Simulation summary

formula, system, functional, remark, "Si 2p3/2 core ionization energy (relative to the vacuum level of the surface with no adsorbate, calibrated using one experimental peak) [eV]", ΔBE(Si 2p3/2) vs. the substrate peak [eV], initial-state component of the Si 2p3/2 binding energy shift with respect to the substrate line [eV], Si 2p3/2 final-state shift vs. the substrate line [eV]
Cl-terminated Si(111) (one Cl per top-layer Si atom), "surface Si atom (bonded to 3 Si, and to F of the adsorbate; 5.4 Å below the adsorbate-free surface's top heavy atom) beside reacted XeF2 (split into Xe (with no bond to the surface) and 2 × F (on Si)), surface concentration Γ = 0.87 nm⁻²", r2SCAN ΔSCF on r2SCAN+rVV10 geometries, "its lab check passed, but had no case like this; other products may be lower", 106.24, 1.17, 0.83, 0.34